First-principles data

When MgInBr2Cl (P4/mmm) is calculated with SevenNet-0 (machine-learned potential), the bulk modulus B is 29 GPa.